First-principles data

compound & case & theory & remark & q for E$_{VBM}$ ≤ E$_F$ ≤ E$_{CBM}$ in a-InGaZn$_4$O$_7$ [e] \\
\hline
interstitial Ga near the a-HfO$_2$/a-InGaZn$_4$O$_7$ interface & 6.8 Å into the amorphous InGaZn4O7 from interface 1, bonded to 5 O at charge +3 & DFT (r2SCAN) & one site in one model; shallow levels aren't counted; includes a wider rearrangement of the stack; the defect moves or rebonds away from this site & 3 \\